The 12 In atoms in amorphous In-Zn oxide (In:Zn = 1:5) (defect-free, quenched sample 2) was studied in HSE06 on r2SCAN geometries (remark: such values missed their lab check, which had only other elements; a learned potential made the glass), where its mean abs(C_Q) of In-115 over all sites equals 150 MHz, its mean absolute ¹¹⁵In quadrupolar coupling constant C_Q over the 8 sites coordinated by 5 O atoms equals 159 MHz and its mean absolute ¹¹⁵In quadrupolar coupling constant C_Q over the 4 sites coordinated by 6 O atoms equals 133 MHz.